Computed values

Task: estimate the r2SCAN+rVV10 result for Be/Ti co-substituted wurtzite GaN with cation-site fractions of 12.5% Be and 12.5% Ti (0 GPa, Ga$_{36}$Be$_{6}$Ti$_{6}$N$_{48}$ quasirandom supercell, single configuration).
Answer: Q$_{Bader}$(N), mean -1.72 e